Co2VTe3 in P21/m
functional: r2SCAN+rVV10
mean Bader basin volume (Co): 12.8 Å³
mean Bader basin volume (V): 11.0 Å³
mean Bader basin volume (Te): 32.9 Å³